| Formula | Case | Theory | Remark | Lowest-formation-energy charge state at the VBM of orthorhombic Hf0.5Zr0.5O2 [e] | Stable charge state with the Fermi level at the CBM of orthorhombic Hf0.5Zr0.5O2 [e] |
|---|---|---|---|---|---|
| O vacancy with added 2 H near the interface of orthorhombic Hf0.5Zr0.5O2(100) on amorphous SiO2 | within orthorhombic-phase Hf0.5Zr0.5O2 at a distance of 0.7 Å from interface 1 | HISS | one site in one model; shallow levels aren't counted; the passivant doesn't stay bonded at the defect; its depth differs with its charge | 4 | 0.00 |